First-principles data

According to r2SCAN meta-GGA, TiZnSn in Amm2 has an absorptive part of the interband relative permittivity at 0.5 eV of 48, an absorptive part of the interband relative permittivity at 0.75 eV of 36, an absorptive part of the interband relative permittivity at 1 eV of 32, an absorptive part of the interband relative permittivity at 1.25 eV of 30, an absorptive part of the interband relative permittivity at 1.5 eV of 26 and an absorptive part of the interband relative permittivity at 2 eV of 23.